Calculated properties

Within SevenNet-l3i5 (machine-learned potential), AlB2N2P (space group Imm2) is found to have a volume of 13.6 Å³/atom.